First-principles data

[r2SCAN+rVV10] Bi1 Br6 In1 Na2 in R3, no. 146: V_zz at the Bi nucleus = -0.41 ×10²¹ V/m², asymmetry parameter of the electric field gradient at Bi = 0.00, absolute value of the nuclear quadrupole coupling constant of bismuth = 4.19 MHz, Bi NQR frequency ν_NQR (highest line) = 0.699 MHz, V_zz at the In nucleus = 1.41 ×10²¹ V/m², asymmetry parameter of the electric field gradient at In = 0.00
[r2SCAN+rVV10] As1 Ba8 Bi3 Br4 in R-3m, no. 166: V_zz at the Bi nucleus = 12.8 ×10²¹ V/m², asymmetry parameter of the electric field gradient at Bi = 0.23, absolute value of the nuclear quadrupole coupling constant of bismuth = 131 MHz, Bi NQR frequency ν_NQR (highest line) = 21.7 MHz, V_zz at the As nucleus = 3.78 ×10²¹ V/m², asymmetry parameter of the electric field gradient at As = 0.00
[r2SCAN] Fe1 Mg1 Rh4 Zn2 in P4/mmm, no. 123: V_zz at the Mg nucleus = 0.08 ×10²¹ V/m², asymmetry parameter of the electric field gradient at Mg = 0.38, absolute value of the nuclear quadrupole coupling constant of magnesium = 0.388 MHz, Mg NQR frequency ν_NQR (highest line) = 0.113 MHz, V_zz at the Fe nucleus = -0.55 ×10²¹ V/m², asymmetry parameter of the electric field gradient at Fe = 0.03
[r2SCAN] Cu1 La1 Y1 Zn1 in P4mm, no. 99: V_zz at the Cu nucleus = -0.56 ×10²¹ V/m², asymmetry parameter of the electric field gradient at Cu = 0.00, absolute value of the nuclear quadrupole coupling constant of copper = 2.96 MHz, Cu NQR frequency ν_NQR (highest line) = 1.48 MHz, V_zz at the Zn nucleus = -0.98 ×10²¹ V/m², asymmetry parameter of the electric field gradient at Zn = 0.00